Formula  Space group  Case  Theory  Remark  Result
BAs  F-43m  (111) coherent twin boundary, rotation twin, repeat distance 36 Å along the normal  HSE06 on r2SCAN geometries  not checked against measurements; a shift away from the gap comes only from the repetition  theoretical band-gap shrinkage -0.026 eV; ΔE_VBM (E_VBM minus that of the perfect crystal) 0.020 eV; CBM shift relative to the perfect crystal 0.047 eV
the reaction AlBrCl* → AlBr* + Cl* on Al-terminated Al3Ta(110)  -  -  harmonic transition-state theory on RPBE//rev-vdW-DF2  the surface itself rearranges  log10 of the reverse rate constant in s⁻¹ at 300 °C, per site at unit coverages 12.7
β-Ga2O3  C2/m  N at the O position complexed with Ti at the Ga position (NO–TiGa), lowest-energy structure taken separately for each charge  HSE06  the pair may not be bound; the supercell may bias an open shell's anisotropy; not checked against measurements  thermodynamic transition level ε(+2/+1) relative to the valence band maximum at a hydrostatic volumetric strain of -1.5% 1.376 eV; thermodynamic transition level ε(+2/+1) relative to the valence band maximum at a hydrostatic volumetric strain of +1.5% 1.429 eV; (+2/+1) charge transition level above the VBM at -2% biaxial strain in the (001) plane 1.131 eV; (+2/+1) charge transition level above the VBM at +2% biaxial strain in the (001) plane 1.551 eV; (+2/+1) charge transition level above the VBM at -1% strain under uniaxial stress along [100] 1.329 eV; (+2/+1) charge transition level above the VBM at +1% strain under uniaxial stress along [100] 1.474 eV
clean Ru(0001) surface  -  surface Ru atom (bonded to 9 Ru, and to W of the adsorbate; level with the adsorbate-free surface's top heavy atom) beside the adsorbed product of the step WF6 → WF5* + F*, adsorbed at an areal density of 0.99/nm²  r2SCAN+rVV10  the product may have lower forms  Ru-Ru bond length (min) 2.60 angstrom; length of the longest ruthenium–ruthenium bond 2.80 angstrom; substrate–adsorbate bond distance d(Ru–W) 2.30 angstrom
(110) face of germanium capped with chlorine atoms  -  reaction SiH2Cl2(g) + Cl* → H* + SiHCl3(g) (exchange with a surface group; the two bonds swap partners) at a surface Ge atom, surface supercell of 1.36 nm²  transition-state theory on RPBE//r2SCAN+rVV10  not checked against measurements; includes the strain of a crowded layer  common logarithm of the barrier-crossing frequency per free site, in s⁻¹, from the gas at 1 Torr and 300 °C -23.6; common logarithm of the barrier-crossing frequency per free site, in s⁻¹, from the gas at 1 Torr and 400 °C -19.9; common logarithm of the barrier-crossing frequency per free site, in s⁻¹, from the gas at 1 Torr and 500 °C -17.2
amorphous Ga-Zn oxide (Ga:Zn = 1:5)  -  Zn atom (bonded to 3 O at 1.84 to 1.91 Å), defect-free, quenched sample 2  r2SCAN with semicore states  such values missed their lab check; a learned potential made the glass  ⁶⁷Zn quadrupolar coupling constant C_Q 60.3 MHz
amorphous Si3N4 with 4.3 NH2 and 4.3 NH per nm²  -  reaction Ru(tmm)(CO)3 → Ru(tmm)(CO)2* + CO (Ru(tmm)(CO)3 = tricarbonyl(trimethylenemethane)ruthenium) at a full inhibitor layer of hexafluoroacetylacetone (enol) (bound by Hhfac + NH2* → C5HO2F6* + NH3; 1.7 per nm²), less one molecule per cell,, 1.16 nm² cell  ωB97M-V//r2SCAN+rVV10  not checked against measurements; its edge-sharing tetrahedra may be unusually reactive; one patch of a glass that a learned potential made; the slab has a lower form  ΔE_rxn (separated reactants → adsorbed products) 0.21 eV; overall reaction energy, separated reactants to separated products 0.46 eV
hydroxylated α-Al2O3(0001), with 15.3 bridging OH per nm²  -  O atom (in a molecule with no bond to the surface; bonded to H and C; donating an H bond to O) of intact adsorbed acetic acid, coverage 0.73 per nm²  HSE06 ΔSCF on r2SCAN+rVV10 geometries  -  O 1s XPS binding energy referred to the vacuum level of the surface before adsorption and calibrated to a single measured peak 537.56 eV; ΔE_B(O 1s) relative to the substrate line 3.41 eV
gaseous BMe(PH3)  -  name: methyl(phosphine)boron  ωB97M-V//ωB97X-D3(BJ)  not checked against measurements  anion vertical detachment energy 0.43 eV
gas-phase EI fragmentation pathway BBr2 + e⁻ → BBr + Br⁺ + 2e⁻  -  -  r2SCAN-D4//ωB97X-D3(BJ)  not checked against measurements  thermochemical reaction threshold ΔE(0 K) 15.04 eV
reaction CoH2F(g) + e⁻ → CoH2⁻(g) + F(g)  -  -  r2SCAN-D4//ωB97X-D3(BJ)  not checked against measurements; a ground state's spin is unsure; a species has a lower, rearranged form  thermochemical reaction threshold ΔE(0 K) 2.11 eV
an adlayer of NH2 on Ni-terminated δ-Ni2Si(100) (axes b < a < c)  -  1.05 nm² cell  rev-vdW-DF2  the surface itself rearranges  eΦ at an adsorbate coverage of 11.5 per nm² 2.58 eV; q_Bader per adsorbate (average, 11.5 nm⁻²) -0.66 e; eΦ at an adsorbate coverage of 14.3 per nm² 3.03 eV; q_Bader per adsorbate (average, 14.3 nm⁻²) -0.65 e
aqueous conversion of [Ti(C7H4O3)(OH)2(H2O)2] (distorted octahedral, singlet, ligand bound by 1 carboxyl O and 1 phenolic O) to [Ti(C7H4O3)(OH)2(H2O)] (trigonal bipyramidal, singlet, ligand bound by 1 carboxyl O and 1 phenolic O)  -  balanced by liquid water; ligand, in any protonation state: salicylate  r2SCAN-D4/SMD//B3LYP-D4 with no outer waters  not checked against measurements  standard-state Gibbs free energy change (25 °C) 4.3 kJ/mol
Mg on Ti's site in amorphous TiN  -  mean over sites  r2SCAN  a learned potential made the glass  electrons lost by Mg according to Bader charge analysis 1.70 e; Bader atomic volume of Mg 5.0 Å3; local magnetic moment of Mg 0.0 Bohr magnetons; distance from Mg to its nearest neighbor 2.05 angstrom
H-passivated Si(100)-2×1 surface made up of H–Si–Si–H dimers  -  band of the Si-H stretch of SiH bonded to three Si (2 modes per cell) at the reacting site after the step Si-H* + RuCp2 → Si-Ru(C5H5)* + CpH, simulation cell of 1.2 nm²  r2SCAN+rVV10  the product may have lower forms  lowest harmonic normal-mode frequency within the band 2132 cm^-1; maximum harmonic wavenumber among the band's modes 2139 cm^-1
OH-terminated α-cristobalite SiO2(101) bearing 4.9 single Si–OH groups per square nanometer  -  surface O atom (bonded to Si, and to Hf of the adsorbate; 0.4 Å below the adsorbate-free surface's top heavy atom) beside the adsorbed product of the step O-Hf(NEt2)3* + H → O-Hf(NEt2)2(NEtCHMe)* + H2 (earlier: Hf(NEt2)4 binds at O-H and loses NEt2 as HNEt2), adsorbed at an areal density of 0.61/nm²  r2SCAN on r2SCAN+rVV10 geometries  the product may have lower forms  ground-state Bader charge of O -1.49 e; q_Bader(O) with the core hole (hole charge included) -0.85 e
reaction Pt(CH3)2(Cp)* → Pt(CH3)2* + (Cp)* on Si-terminated PtSi(011) (axes b < a < c)  -  -  harmonic transition-state theory on optB88-vdW//rev-vdW-DF2  the same calculation in rev-vdW-DF2 missed its lab check on barriers; the barrier may be far too high, as the path may not begin at the reactant's lowest pose  base-10 logarithm of the forward reaction rate constant in s⁻¹ at 200 °C 10.6; base-10 logarithm of the forward reaction rate constant in s⁻¹ at 300 °C 11.2; base-10 logarithm of the forward reaction rate constant in s⁻¹ at 400 °C 11.6
gas-phase EI fragmentation pathway TiClBr + e⁻ → TiCl + Br⁺ + 2e⁻  -  -  ωB97M-V//ωB97X-D3(BJ)  not checked against measurements  thermochemical reaction threshold ΔE(0 K) 16.00 eV
interstitial H in amorphous InGaZnO4 (cooled at 270 K/ps)  -  168-atom sample no. 2  r2SCAN  a learned potential made the glass; not checked against measurements; the RPA puts such levels lower in energy  E_CBM − ε(+1/-1) for the lowest-energy site at each q (hydride only at q = -1) -1.03 eV
gaseous HfCl2⁺  -  doublet, cation of: hafnium dichloride  ωB97X-D3(BJ)  -  distance between the central Hf atom and a coordinating Cl atom 2.238 angstrom; angle Cl-Hf-Cl 111 °
BN  F-43m  Co at the B position (CoB)  DD-RSH-CAM  a charge may not be stable; this method missed its lab check  highest stable defect charge state 2 e
gas-phase dissociation GeCl3(OiPr)⁺ → GeCl2(OiPr)⁺ + Cl  -  -  ωB97M-V//ωB97X-D3(BJ)  not checked against measurements; the ion is at best metastable  dissociation energy D_0 1.85 eV
Ag in place of one Pd atom 3.9 Å below the Pd(100) surface  -  -  rev-vdW-DF2  this method missed its lab check on pure metals  substitutional energy of Ag at the Pd site (μ_Ag and μ_Pd from the pure solids) -0.01 eV
Rh  Fm-3m  unsupported (111) film with a thickness of 2.2 nm, made, 10-monolayer film, J ∥ [1-21], 300 K  r2SCAN  not checked against measurements; magnetic here, unlike the bulk, perhaps spuriously; functionals differ widely on its moments  ballistic conductance per unit width 51.0 G₀/nm; ballistic conductance per unit area 1.80 ×10¹⁵ S/m²; area-normalized ballistic conductance relative to bulk 0.781; bulk-normalized conductivity (CRTA, same τ as bulk) 0.630; ballistic conductance fraction max(G↑, G↓)/(G↑ + G↓) 50 %
L21 AlTiCu2  -  -  r2SCAN  not checked against measurements  specific Sharvin conductance, (001) plane 0.604 ×10¹⁵ S/m²; specific Sharvin conductance, (110) plane 0.645 ×10¹⁵ S/m²; specific Sharvin conductance, (111) plane 0.690 ×10¹⁵ S/m²; average Sharvin conductance per unit area over all plane orientations 0.653 ×10¹⁵ S/m²
MoSi2  -  step edge parallel to [1-11] between (110) terraces, C11b structure, unreconstructed, one layer high, from the vicinal (3 2 -1) surface with terraces 9.8 Å wide, third lowest-energy edge termination in PBEsol at midway chemical potentials, whose least coordinated atom is Mo with 5 neighbours, with 1 fewer Si atom per period than the crystal and its terraces would have, for the Si atom with 7 neighbours within 3.13 Å  PBEsol  -  outward relaxation perpendicular to the vicinal surface relative to the bulk-terminated position -0.06 angstrom; mean bond strain with respect to the bulk crystal -0.7 %
RhAl  Pm-3m  interstitial Cl  r2SCAN + defect scattering theory  not checked against measurements  specific residual resistivity (dilute limit) 21.9 μΩ cm per at.%
amorphous Al2SiO5  -  reaction Si-O + HF → Si-F + H-O of one molecule with one Si-O bond, at one 1.63 Å bond picked as typical, with the attacked Si bonded to 4 O, and the leaving O to 2 Si at an angle of 170° to the bond, in the product  r2SCAN+rVV10  a learned potential made the glass; other bonds change too  net Bader charge of the silicon atom under attack 3.26 e; Bader charge on the leaving O atom -1.55 e; Bader charge q of the F from the incoming molecule -0.87 e; partial charge (Bader) on the transferred H 0.69 e
gaseous Pd(O2CH)2⁺  -  doublet, cation of: bis(formato)palladium  ωB97X-D3(BJ)  -  Hirshfeld partial charge on palladium 1.13 e; Hirshfeld charge on each formato ligand -0.07 e; unpaired spin population on palladium from Hirshfeld analysis 0.87; Hirshfeld spin population on each formato ligand 0.06
reaction TaO2Br⁺(g) → TaO2(g) + Br⁺(g)  -  -  ωB97M-V//ωB97X-D3(BJ)  not checked against measurements  dissociation energy D_0 5.22 eV
H2_ad → 2 H_ad on Mo(110) with a preadsorbed Cl layer of 8.9 atoms nm⁻²  -  A = 1.12 nm²  rev-vdW-DF2  this method missed its lab check on clean surfaces' barriers; the layer rearranges into a higher form than its reference, and a lower one may exist  reverse activation barrier from the separately adsorbed products 0.92 eV
1T-HfS2  P-3m1  Sn on Hf's site  r2SCAN+rVV10  -  Bader charge on Sn for defect charge state q = 0 1.73 e; Bader charge on Sn for defect charge state q = -1 1.52 e; Bader charge on Sn for defect charge state q = -2 1.37 e